Task: estimate the PBEsol (partly with r²SCAN force constants) + T-matrix and Boltzmann transport result for In-site Pb (Pb_In) in zinc-blende InP in F4̄3m (charge state +1, free-carrier scattering neglected, defect concentration 1 × 10²⁰ cm⁻³, T = 300 K, RTA) (remark: the same calculation in r2SCAN missed its lab check on dopants that give free carriers; the defect's scattering is probably a little low).
Answer: phonon frequency (below which 50% of the heat is carried) 1.2 THz and phonon mean free path (below which 50% of the heat is carried) 320 nm

Q: What does r²SCAN + T-matrix and Boltzmann transport give for interstitial Fe (Feᵢ) in c-Si (defect density 1e20 cm-3, +1 charge state, 3 unpaired spins, 300 K, BTE-RTA, electron-phonon scattering not included) (remark: this method missed its lab check on dopants that give free carriers; leaves out scattering by the defect's spin or reorientation; rough, as its electronic state depends on the k-points)?
A: The phonon frequency (below which 50% of the heat is carried) is 1.6 THz and the phonon mean free path (below which 50% of the heat is carried) is 1400 nm.

Task: estimate the r²SCAN + T-matrix and Boltzmann transport result for Ga-site Al (Al_Ga) in wurtzite GaN in P6₃mc (1e20 neutral defects per cm³ at 300 K, in the relaxation time approximation) (remark: this method missed its lab check).
Answer: phonon frequency (below which 50% of the heat is carried) 2.5 THz and phonon mean free path (below which 50% of the heat is carried) 700 nm

Q: What does r²SCAN + T-matrix and Boltzmann transport give for In-site Pt (Pt_In) in cubic In₂O₃ (indium site of S₆ point symmetry, charge q = +1, scattering from mobile carriers omitted, [defect] = 1 × 10²⁶ m⁻³, temperature 300 K, relaxation-time approx.) (remark: this method missed its lab check on dopants that give free carriers; the defect's scattering is probably a little low)?
A: The phonon frequency (below which 50% of the heat is carried) is 1.5 THz and the phonon mean free path (below which 50% of the heat is carried) is 120 nm.